{"compound": "gaseous Pd(OAc)", "system": "name: (acetato)palladium", "method": "ωB97X-D3(BJ)", "center-to-ligand Pd-O separation [Å]": 2.168, "O–Pd–O valence angle [degrees]": 61}
{"compound": "gaseous Pd(OAc)2", "system": "name: bis(acetato)palladium", "method": "ωB97X-D3(BJ)", "center-to-ligand Pd-O separation [Å]": 2.039, "smallest O–Pd–O bond angle [degrees]": 64, "θ_max(O–Pd–O) [degrees]": 180}
{"compound": "gaseous Pd(O2CH)⁺", "system": "singlet, cation of: (formato)palladium", "method": "ωB97X-D3(BJ)", "center-to-ligand Pd-O separation [Å]": 1.980, "O–Pd–O valence angle [degrees]": 65}
{"compound": "gaseous Pd(dmap)2", "system": "dmap: 1-dimethylamino-2-propoxo", "method": "PBE0-D3(BJ)", "r(Pd-O) between the central atom and the ligand [Å]": 1.984, "r(Pd-N) between the central atom and the ligand [Å]": 2.054, "IAO partial charge of the central Pd atom [e]": 0.74, "QTAIM charge on the central Pd [e]": 0.80}